We ran DFT-r2SCAN on an yttrium-on-zirconium substitution (site 1 of 2) in ordered Hf0.2Zr0.8Co [P4/mmm] (1 in every 16 substituted) and found that its density of states within about 0.4 eV of the Fermi level is 0.540 states/eV per atom and its spin polarisation near the Fermi level is 57.37 %.

We ran GAM on an iridium-on-cobalt substitution (site 2 of 4) in intermetallic ScHf2NbCo8 [R3m] (1 in every 24 substituted) and found that its density of states within about 0.4 eV of the Fermi level is 1.365 states/eV per atom.

We ran DFT-HSE06 on a lutetium-on-vanadium substitution in CsCl-type VRu (1 in every 16 substituted) (remark: doubtful) and found that its density of states within about 0.4 eV of the Fermi level is 0.905 states/eV per atom.

When Hf3 S2 Se3 Ta1 Te3 [Pm] is calculated with rVV10, the density of states within about 0.4 eV of the Fermi level is 0.387 states/eV per atom, the shear modulus (Hill average) is 20.56 GPa, the Young's modulus (Hill average) is 51.15 GPa, the highest zone-centre vibration of the computed cell is 294.6 cm⁻¹, the energy of mixing from Hf3TaS2Se6 and Hf3TaS2Te6 in the P2/m structure is 7.870 meV/atom and the Poisson's ratio (Hill average) is 0.244.

We ran DFT-PBEsol on a tungsten-on-hafnium substitution in ordered Hf0.5Zr0.5N [Pmmn] (1 in every 8 substituted) and found that its density of states within about 0.4 eV of the Fermi level is 0.285 states/eV per atom.

When a neutral Nb vacancy (site 3 of 5) in TaNb5As2P4 [Cm] (36-atom cell) is calculated with r²SCAN+D3(BJ), the density of states within about 0.4 eV of the Fermi level is 0.388 states/eV per atom.

When intermetallic ZrRh3Zn2 [P-3m1] is calculated with DFT-PBEsol, the density of states within about 0.4 eV of the Fermi level is 0.375 states/eV per atom.

We ran WC on a gold-on-silver substitution in intermetallic LuAgSn [P-62m] (11.1% Au-doped) and found that its density of states within about 0.4 eV of the Fermi level is 0.199 states/eV per atom.